Relaxed structures from a DFT study of these cases:
- the reaction La(THF)* + THF(g) → La(THF)2* at a top La atom (originally bonded to 8 Cl) on LaCl3(10-10)
- the reaction La(THF)2* + 3 Cl* → La vacancy + LaCl3(THF)2(g) at a top La atom (originally bonded to 8 Cl) on LaCl3(10-10)
- the reaction La* + 3 Cl* → La vacancy + LaCl3(g) at a top La atom (originally bonded to 8 Cl) on LaCl3(10-10)
- the reaction La* + 3 Cl* + 2 THF(g) → La vacancy + LaCl3(THF)2(g) at a top La atom (originally bonded to 8 Cl) on LaCl3(10-10)
- the etch reaction LaCl3(s) + 2 THF(g) → LaCl3(THF)2(g) of bulk LaCl3 (P63/m)
- a top La atom (originally bonded to 8 Cl) carrying 1 THF on LaCl3(10-10)
- a top La atom (originally bonded to 8 Cl) carrying 2 THF on LaCl3(10-10)

They can include metastable forms and reference structures, such as a clean host or a free molecule. Learned potentials proposed many of the starting structures, and made any amorphous part.

A slab (C8Cl72H16La24O2), relaxed in r2SCAN+rVV10 with the first 24 atoms held:
122
Lattice="14.9225 0 0 7.4612 13.1115 0 0 0 32.5" pbc="T T F"
Cl 4.605 1.092 6.001
Cl 12.065 1.092 6
Cl 4.604 5.463 6
Cl 12.065 5.463 6
Cl 12.065 9.834 6
Cl 19.526 9.833 6.001
Cl 1.692 1.092 7.381
Cl 9.152 1.092 7.381
Cl 9.153 5.463 7.381
Cl 16.614 5.463 7.381
Cl 9.153 9.833 7.381
Cl 16.614 9.833 7.381
La 3.735 3.277 7.649
La 11.196 3.277 7.649
La 11.196 7.648 7.649
La 18.657 7.647 7.649
La 11.196 12.018 7.649
La 18.657 12.018 7.649
Cl 6.613 3.278 7.957
Cl 14.074 3.277 7.956
Cl 6.613 7.648 7.957
Cl 14.074 7.648 7.956
Cl 14.074 12.018 7.957
Cl 21.535 12.018 7.956
Cl 4.502 1.092 9.486
Cl 11.951 1.092 9.472
Cl 4.5 5.458 9.484
Cl 11.955 5.468 9.485
Cl 11.962 9.838 9.484
Cl 19.416 9.829 9.484
La 7.435 1.092 9.778
La 14.883 1.092 9.772
La 7.434 5.456 9.768
La 14.883 5.457 9.768
La 7.422 9.84 9.765
La 14.896 9.839 9.77
Cl 1.931 3.275 9.971
Cl 9.401 3.275 9.972
Cl 16.855 7.645 9.977
Cl 9.393 7.652 9.974
Cl 9.392 12.022 9.971
Cl 16.863 12.02 9.972
Cl 6.303 3.271 11.39
Cl 13.715 3.262 11.367
Cl 6.279 7.632 11.371
Cl 13.745 7.667 11.376
Cl 13.764 12.023 11.392
Cl 21.176 12.034 11.366
Cl 1.139 1.092 12.48
Cl 8.649 1.087 12.5
Cl 16.044 5.43 12.468
Cl 8.652 5.452 12.481
Cl 8.584 9.865 12.464
Cl 16.116 9.852 12.493
Cl 12.928 5.466 13.828
Cl 20.385 9.83 13.824
Cl 5.525 1.093 13.893
Cl 5.509 5.437 13.866
Cl 12.975 9.858 13.871
Cl 12.955 1.09 13.974
La 14.847 3.239 14.091
La 7.509 3.282 14.102
La 14.921 7.634 14.064
La 7.457 7.662 14.054
La 14.967 12.021 14.106
La 7.391 12.056 14.087
Cl 17.847 7.578 14.323
Cl 10.388 7.711 14.318
Cl 2.91 3.251 14.367
Cl 10.373 12.041 14.369
Cl 10.365 3.185 14.603
Cl 17.822 12.119 14.649
Cl 0.806 1.093 15.947
Cl 15.711 5.435 15.887
Cl 8.266 5.521 15.88
Cl 15.735 9.783 15.898
Cl 8.254 9.852 15.882
Cl 8.226 1.11 15.969
La 11.152 5.531 16.135
La 18.628 9.744 16.146
La 3.688 1.092 16.17
La 3.68 5.426 16.167
La 11.139 9.857 16.165
Cl 5.734 7.622 16.449
Cl 13.192 7.665 16.448
Cl 5.735 3.285 16.491
Cl 13.137 3.319 16.488
Cl 13.198 12.01 16.491
Cl 20.617 11.969 16.477
La 10.99 1.076 16.905
Cl 17.745 7.547 17.843
Cl 10.279 7.73 17.836
Cl 2.832 3.247 17.88
Cl 10.302 12.039 17.88
Cl 10.297 3.718 18.066
Cl 17.863 11.512 18.139
H 15.404 12.728 18.369
H 7.317 1.264 18.637
H 15.064 2.305 18.707
H 7.665 13.099 18.709
C 7.99 0.49 19.016
O 9.348 1.027 18.96
O 12.488 1.088 18.952
H 20.389 12.178 19.028
H 12.827 3.127 19.057
C 14.627 0.361 19.603
C 14.591 1.908 19.605
C 13.106 2.234 19.606
C 20.621 13.074 19.591
C 9.811 1.279 20.312
H 10.336 2.232 20.309
C 7.739 0.181 20.477
H 15.091 2.344 20.469
H 7.679 13.058 20.471
H 10.496 0.473 20.593
H 12.697 2.282 20.621
H 20.208 12.988 20.603
H 6.678 0.214 20.721
H 15.586 12.301 20.726
H 8.053 2.228 21.116
C 8.563 1.263 21.169
H 8.785 1.042 22.213

A slab (C8Cl72H16La24O2), relaxed in r2SCAN+rVV10 with the first 24 atoms held:
122
Lattice="14.9225 0 0 7.4612 13.1115 0 0 0 32.5" pbc="T T F"
Cl 4.605 1.092 6.001
Cl 12.065 1.092 6
Cl 4.604 5.463 6
Cl 12.065 5.463 6
Cl 12.065 9.834 6
Cl 19.526 9.833 6.001
Cl 1.692 1.092 7.381
Cl 9.152 1.092 7.381
Cl 9.153 5.463 7.381
Cl 16.614 5.463 7.381
Cl 9.153 9.833 7.381
Cl 16.614 9.833 7.381
La 3.735 3.277 7.649
La 11.196 3.277 7.649
La 11.196 7.648 7.649
La 18.657 7.647 7.649
La 11.196 12.018 7.649
La 18.657 12.018 7.649
Cl 6.613 3.278 7.957
Cl 14.074 3.277 7.956
Cl 6.613 7.648 7.957
Cl 14.074 7.648 7.956
Cl 14.074 12.018 7.957
Cl 21.535 12.018 7.956
Cl 4.502 1.092 9.486
Cl 11.952 1.091 9.47
Cl 4.5 5.455 9.486
Cl 11.956 5.467 9.486
Cl 11.962 9.841 9.485
Cl 19.416 9.829 9.486
La 7.435 1.092 9.784
La 14.883 1.09 9.768
La 7.435 5.452 9.772
La 14.883 5.457 9.762
La 7.422 9.839 9.766
La 14.897 9.847 9.771
Cl 1.929 3.272 9.969
Cl 9.404 3.273 9.974
Cl 16.854 7.646 9.974
Cl 9.393 7.65 9.974
Cl 9.392 12.021 9.97
Cl 16.865 12.025 9.973
Cl 6.31 3.264 11.401
Cl 13.712 3.251 11.366
Cl 6.282 7.626 11.37
Cl 13.744 7.673 11.366
Cl 13.771 12.033 11.402
Cl 21.177 12.039 11.37
Cl 16.053 5.426 12.449
Cl 1.138 1.087 12.48
Cl 8.654 1.09 12.518
Cl 8.654 5.446 12.485
Cl 8.591 9.867 12.459
Cl 16.119 9.857 12.484
Cl 12.937 5.478 13.788
Cl 20.4 9.823 13.803
Cl 5.552 1.091 13.937
Cl 5.523 5.423 13.874
Cl 12.983 9.876 13.874
Cl 12.957 1.081 14.012
La 14.925 7.637 14.04
La 7.464 7.656 14.049
La 14.861 3.243 14.071
La 7.528 3.274 14.13
La 7.402 12.045 14.091
La 14.99 12.026 14.131
Cl 17.858 7.562 14.294
Cl 10.395 7.73 14.297
Cl 2.919 3.24 14.368
Cl 10.383 12.051 14.377
Cl 10.375 3.192 14.573
Cl 17.843 12.112 14.6
Cl 0.802 1.092 15.948
Cl 15.719 5.44 15.863
Cl 8.275 5.524 15.888
Cl 8.265 9.847 15.88
Cl 15.735 9.761 15.872
Cl 8.285 1.114 16.057
La 11.162 5.551 16.092
La 18.624 9.734 16.101
La 3.689 1.092 16.199
La 3.681 5.424 16.161
La 11.152 9.864 16.167
Cl 13.14 3.373 16.431
Cl 5.738 7.622 16.437
Cl 13.2 7.666 16.429
Cl 5.731 3.287 16.517
Cl 20.636 11.916 16.489
Cl 13.211 12.012 16.521
La 11.115 1.079 16.893
Cl 17.745 7.546 17.823
Cl 10.294 7.734 17.826
Cl 2.795 3.246 17.884
Cl 10.282 12.04 17.889
Cl 10.349 3.722 18.012
Cl 17.764 11.523 18.01
H 14.489 2.093 18.317
H 8.061 0.188 18.451
O 12.776 1.028 18.82
H 20.179 12.079 19.048
H 7.455 2.448 19.086
O 9.797 1.028 19.2
C 13.828 2 19.176
H 7.596 12.684 19.317
C 8.435 0.568 19.396
H 13.341 2.956 19.365
C 20.415 12.947 19.655
C 7.725 1.801 19.921
H 15.917 12.864 20.129
C 21.851 13.018 20.116
H 10.938 2.397 20.226
C 14.552 1.403 20.365
C 10.093 1.743 20.42
H 15.593 1.729 20.388
H 6.818 1.548 20.471
H 19.71 13.013 20.488
H 8.871 3.539 20.588
C 8.799 2.475 20.802
H 7.107 12.406 21
H 10.366 1 21.178
H 14.075 1.689 21.306
H 8.591 2.351 21.865

A slab (C8Cl72H16La24O2), relaxed in r2SCAN+rVV10 with the first 24 atoms held:
122
Lattice="14.9225 0 0 7.4612 13.1115 0 0 0 32.5" pbc="T T F"
Cl 4.605 1.092 6.001
Cl 12.065 1.092 6
Cl 4.604 5.463 6
Cl 12.065 5.463 6
Cl 12.065 9.834 6
Cl 19.526 9.833 6.001
Cl 1.692 1.092 7.381
Cl 9.152 1.092 7.381
Cl 9.153 5.463 7.381
Cl 16.614 5.463 7.381
Cl 9.153 9.833 7.381
Cl 16.614 9.833 7.381
La 3.735 3.277 7.649
La 11.196 3.277 7.649
La 11.196 7.648 7.649
La 18.657 7.647 7.649
La 11.196 12.018 7.649
La 18.657 12.018 7.649
Cl 6.613 3.278 7.957
Cl 14.074 3.277 7.956
Cl 6.613 7.648 7.957
Cl 14.074 7.648 7.956
Cl 14.074 12.018 7.957
Cl 21.535 12.018 7.956
Cl 4.503 1.092 9.486
Cl 11.952 1.091 9.47
Cl 4.499 5.455 9.485
Cl 11.956 5.467 9.486
Cl 11.961 9.841 9.484
Cl 19.417 9.829 9.485
La 7.436 1.092 9.785
La 14.883 1.09 9.768
La 7.434 5.452 9.77
La 14.883 5.457 9.762
La 7.422 9.839 9.765
La 14.896 9.846 9.77
Cl 1.929 3.271 9.969
Cl 9.404 3.273 9.974
Cl 16.854 7.646 9.973
Cl 9.393 7.65 9.974
Cl 9.392 12.022 9.969
Cl 16.865 12.024 9.973
Cl 6.31 3.265 11.4
Cl 13.711 3.251 11.366
Cl 6.28 7.627 11.368
Cl 13.744 7.673 11.366
Cl 13.772 12.032 11.402
Cl 21.176 12.039 11.371
Cl 16.054 5.426 12.449
Cl 1.136 1.087 12.481
Cl 8.654 1.09 12.516
Cl 8.654 5.447 12.484
Cl 8.592 9.868 12.457
Cl 16.118 9.856 12.484
Cl 12.938 5.478 13.787
Cl 20.4 9.823 13.804
Cl 5.551 1.092 13.933
Cl 5.52 5.423 13.87
Cl 12.983 9.877 13.873
Cl 12.953 1.081 14.016
La 14.926 7.638 14.041
La 7.464 7.657 14.047
La 14.86 3.244 14.071
La 7.526 3.274 14.128
La 7.401 12.045 14.091
La 14.991 12.027 14.132
Cl 17.858 7.565 14.294
Cl 10.397 7.73 14.294
Cl 2.918 3.239 14.367
Cl 10.381 12.052 14.375
Cl 10.375 3.194 14.572
Cl 17.844 12.111 14.601
Cl 15.72 5.44 15.863
Cl 8.274 5.525 15.885
Cl 8.268 9.843 15.873
Cl 15.735 9.763 15.874
Cl 0.799 1.094 15.95
Cl 8.283 1.115 16.052
La 11.161 5.553 16.089
La 18.625 9.735 16.105
La 3.687 1.093 16.194
La 3.682 5.425 16.16
La 11.153 9.865 16.164
Cl 13.14 3.374 16.428
Cl 5.738 7.62 16.434
Cl 13.201 7.665 16.428
Cl 5.732 3.288 16.514
Cl 20.639 11.913 16.491
Cl 13.21 12.015 16.519
La 11.117 1.082 16.886
Cl 17.744 7.544 17.821
Cl 10.294 7.735 17.823
Cl 2.8 3.247 17.884
Cl 10.279 12.042 17.883
Cl 10.351 3.725 18.009
Cl 17.767 11.528 18.011
H 14.477 2.15 18.345
H 8.053 0.201 18.453
O 12.778 1.046 18.813
H 20.197 12.101 19.044
H 7.45 2.459 19.097
O 9.795 1.036 19.193
C 13.805 2.036 19.193
H 7.604 12.733 19.347
C 8.434 0.578 19.396
H 13.297 2.981 19.383
C 20.416 12.971 19.652
C 7.729 1.81 19.93
H 15.919 12.873 20.126
C 21.843 13.057 20.135
H 10.948 2.395 20.222
C 14.522 1.444 20.39
C 10.099 1.746 20.414
H 15.556 1.782 20.43
H 6.827 1.558 20.488
H 19.697 13.03 20.474
H 8.886 3.548 20.581
C 8.811 2.484 20.801
H 7.092 12.446 21.021
H 10.367 0.999 21.17
H 14.028 1.72 21.324
H 8.609 2.367 21.866

A slab (C8Cl72H16La24O2), relaxed in r2SCAN+rVV10 with the first 24 atoms held:
122
Lattice="14.9225 0 0 7.4612 13.1115 0 0 0 32.5" pbc="T T F"
Cl 4.605 1.092 6.001
Cl 12.065 1.092 6
Cl 4.604 5.463 6
Cl 12.065 5.463 6
Cl 12.065 9.834 6
Cl 19.526 9.833 6.001
Cl 1.692 1.092 7.381
Cl 9.152 1.092 7.381
Cl 9.153 5.463 7.381
Cl 16.614 5.463 7.381
Cl 9.153 9.833 7.381
Cl 16.614 9.833 7.381
La 3.735 3.277 7.649
La 11.196 3.277 7.649
La 11.196 7.648 7.649
La 18.657 7.647 7.649
La 11.196 12.018 7.649
La 18.657 12.018 7.649
Cl 6.613 3.278 7.957
Cl 14.074 3.277 7.956
Cl 6.613 7.648 7.957
Cl 14.074 7.648 7.956
Cl 14.074 12.018 7.957
Cl 21.535 12.018 7.956
Cl 4.502 1.092 9.486
Cl 11.952 1.092 9.472
Cl 4.5 5.458 9.484
Cl 11.956 5.468 9.486
Cl 11.962 9.838 9.484
Cl 19.416 9.829 9.484
La 7.435 1.092 9.777
La 14.883 1.092 9.771
La 7.434 5.456 9.768
La 14.884 5.457 9.768
La 7.422 9.84 9.766
La 14.897 9.84 9.77
Cl 1.931 3.275 9.971
Cl 9.401 3.274 9.972
Cl 16.855 7.645 9.976
Cl 9.393 7.652 9.974
Cl 9.392 12.022 9.971
Cl 16.863 12.02 9.972
Cl 6.304 3.27 11.391
Cl 13.715 3.261 11.367
Cl 6.28 7.633 11.372
Cl 13.746 7.667 11.377
Cl 13.764 12.024 11.392
Cl 21.176 12.035 11.367
Cl 1.141 1.092 12.48
Cl 8.654 1.088 12.502
Cl 16.047 5.431 12.466
Cl 8.654 5.452 12.48
Cl 8.586 9.865 12.464
Cl 16.119 9.853 12.492
Cl 12.933 5.466 13.827
Cl 20.388 9.832 13.827
Cl 5.529 1.092 13.897
Cl 5.513 5.437 13.868
Cl 12.978 9.859 13.873
Cl 12.958 1.091 13.976
La 14.85 3.238 14.09
La 7.514 3.281 14.101
La 14.925 7.635 14.062
La 7.459 7.662 14.054
La 14.971 12.021 14.105
La 7.392 12.056 14.088
Cl 17.851 7.58 14.324
Cl 10.391 7.712 14.316
Cl 2.913 3.251 14.367
Cl 10.375 12.041 14.369
Cl 10.369 3.188 14.603
Cl 17.827 12.119 14.648
Cl 0.807 1.093 15.947
Cl 15.716 5.436 15.885
Cl 8.269 5.521 15.88
Cl 15.737 9.783 15.897
Cl 8.257 9.853 15.882
Cl 8.231 1.108 15.972
La 11.157 5.534 16.133
La 18.628 9.748 16.147
La 3.691 1.092 16.171
La 3.684 5.428 16.167
La 11.142 9.858 16.165
Cl 5.737 7.625 16.448
Cl 13.195 7.666 16.447
Cl 5.739 3.284 16.491
Cl 13.14 3.32 16.489
Cl 13.201 12.011 16.491
Cl 20.618 11.97 16.481
La 10.995 1.078 16.909
Cl 17.749 7.549 17.843
Cl 10.283 7.732 17.836
Cl 2.833 3.249 17.879
Cl 10.3 12.039 17.88
Cl 10.304 3.725 18.067
Cl 17.852 11.52 18.136
H 15.393 12.755 18.411
H 7.34 1.312 18.619
H 15.074 2.28 18.69
H 7.663 13.073 18.709
C 7.99 0.536 19.03
O 9.36 1.042 18.971
O 12.492 1.087 18.956
H 20.379 12.174 19.034
H 12.848 3.123 19.055
C 14.629 0.344 19.601
C 14.605 1.892 19.594
C 13.123 2.23 19.604
C 20.619 13.069 19.595
C 9.822 1.311 20.32
H 10.379 2.245 20.298
C 7.716 0.283 20.498
H 15.116 2.329 20.451
H 7.679 13.044 20.471
H 10.477 0.489 20.627
H 12.721 2.283 20.622
H 20.21 12.988 20.609
H 6.654 0.359 20.729
H 15.527 12.4 20.785
H 8.089 2.339 21.074
C 8.567 1.36 21.165
H 8.772 1.166 22.218

A molecule (C8Cl3H16LaO2), relaxed in r2SCAN+rVV10:
30
C8Cl3H16LaO2
La 0.887 0.116 -0.871
Cl -0.594 -0.787 1.154
Cl 0.107 2.382 -2.013
Cl 2.957 -1.414 -1.445
O -0.742 -1.105 -2.333
C -0.912 -2.51 -2.006
C -2.363 -2.66 -1.527
C -2.998 -1.278 -1.784
C -2.039 -0.629 -2.764
H -0.169 -2.759 -1.246
H -0.703 -3.089 -2.908
H -2.867 -3.443 -2.092
H -2.404 -2.916 -0.471
H -3.025 -0.7 -0.86
H -4.009 -1.347 -2.182
H -2.202 -0.97 -3.792
H -2.007 0.459 -2.739
O 2.064 1.478 0.873
C 1.625 2.744 1.422
C 0.944 2.351 2.718
C 1.794 1.168 3.224
C 2.585 0.711 1.991
H 0.984 3.212 0.677
H 2.511 3.366 1.59
H 0.905 3.176 3.429
H -0.074 2.02 2.512
H 1.161 0.369 3.604
H 2.475 1.474 4.017
H 3.653 0.924 2.072
H 2.454 -0.346 1.75

A molecule (C8Cl3H16LaO2), relaxed in r2SCAN+rVV10:
30
C8Cl3H16LaO2
La 0.107 -1.74 -1.167
Cl 2.666 -1.498 -1.753
Cl -0.708 -3.646 0.48
Cl -1.333 -1.707 -3.396
O 0.775 -0.67 1.055
C -0.286 -0.417 2.019
C 0.138 -1.141 3.282
C 1.661 -1.039 3.211
C 1.92 -1.271 1.735
H -1.224 -0.79 1.604
H -0.356 0.666 2.157
H -0.286 -0.688 4.177
H -0.176 -2.185 3.229
H 1.996 -0.042 3.507
H 2.169 -1.774 3.834
H 1.937 -2.339 1.495
H 2.815 -0.796 1.339
O -0.823 0.614 -0.98
C -2.054 1.101 -1.577
C -1.638 1.875 -2.835
C -0.1 1.952 -2.747
C 0.188 1.602 -1.3
H -2.543 1.743 -0.839
H -2.673 0.231 -1.786
H -1.95 1.35 -3.735
H -2.09 2.867 -2.838
H 0.354 1.207 -3.402
H 0.293 2.931 -3.019
H 0.059 2.457 -0.627
H 1.165 1.15 -1.121
